DFT results

At the r2SCAN level, BaSrO₄ (space group Pmmm) (1/1 SL) (remark: doubtful) shows an electron effective mass of 0.74 m_0. At the mTASK level, Mg₂Si₂P₃As (space group C2) shows an electron effective mass of 0.34 m_0. At the TASK level, NaRhSe₂ (space group R3m) shows an electron effective mass of 0.38 m_0. According to PBEsol, LiAsSe₂ (space group R3m) has an electron effective mass of 0.16 m_0. According to PBEsol, TlCdInI₆ (space group P312) has an electron effective mass of 0.65 m_0. At the r2SCAN level, Ag₃SbSe₃ (space group R3c) shows an electron effective mass of 0.40 m_0. At the HSE06 level, Na2CuPS4 (space group I-4) (remark: doubtful) shows an electron effective mass of 0.32 m_0. At the TASK level, In2GaAlSbP3 (space group Pm) shows an electron effective mass of 0.32 m_0. At the WC level, half-Heusler TaIrGe shows an electron effective mass of 0.26 m_0. At the HISS+SOC level, Sr2Se3 (space group I41md) shows an electron effective mass of 0.39 m_0. At the mTASK level, RbBeSb (space group P-6m2) (remark: doubtful) shows an electron effective mass of 0.52 m_0. According to HISS+SOC, BaNb2O6 (space group C2/m) has an electron effective mass of 1.04 m_0. According to LDA+U, Rb₂ZnCl₂Br₂ (space group I4/mmm) has an electron effective mass of 0.43 m_0. At the r2SCAN level, RbMgRhH₆ (space group F4̄3m) shows an electron effective mass of 0.62 m_0. At the WC level, MgCd2STe2 (space group P3m1) shows an electron effective mass of 0.10 m_0. At the vdW-DF-C09 level, SrCaO₂ (space group I4₁/amd) shows an electron effective mass of 0.52 m_0. At the r2SCAN level, NaAgSe (space group P63/mmc) (remark: doubtful: the gap is so narrow that the bands may be inverted) shows an electron effective mass of 0.04 m_0. At the AM05 level, gallium orthovanadate (GaVO₄) (space group Fd3̄m) (remark: doubtful) shows an electron effective mass of 1.84 m_0. At the MS-B86bl level, MgHg2ZnTe4 (space group P-4m2) shows an electron effective mass of 0.05 m_0. According to HSE06, KNa₂PO₄ (space group I4̄2m) has an electron effective mass of 0.50 m_0. At the MN15-L level, Rb₂MgCdAs₂ (space group P4̄m2) shows an electron effective mass of 0.11 m_0. According to LDA, CsHI2 (space group C2/c) has an electron effective mass of 0.35 m_0. At the r²SCAN-L level, Ga₂B₂AsP₃ (space group Pm) shows an electron effective mass of 0.48 m_0. According to BEEF-vdW, BaCaOSe (space group P6₃mc) has an electron effective mass of 0.34 m_0. According to LDA, SrCaMgPBi (space group Cmc21) has an electron effective mass of 0.28 m_0. At the r2SCAN level, AgSbS (space group Pnma) (remark: doubtful) shows an electron effective mass of 0.08 m_0. At the r2SCAN level, Mg₂Hg₄Se₃S₃ (space group P1) shows an electron effective mass of 0.11 m_0. According to r2SCAN, Na₂AcYSe₄ (space group P2/m) (remark: doubtful) has an electron effective mass of 0.54 m_0. At the r2SCAN level, Na₂ZnGeCl₆ (space group R3) shows an electron effective mass of 0.85 m_0. At the MS-PBEl level, InAl4As4Sb (space group I-4m2) shows an electron effective mass of 0.12 m_0. At the r²SCAN+D3(BJ) level, Cd₆S₂SeTe₃ (space group P3m1) shows an electron effective mass of 0.10 m_0. At the vdW-DF3-opt1 level, AgZnAlS₃ (space group Cm) shows an electron effective mass of 0.19 m_0.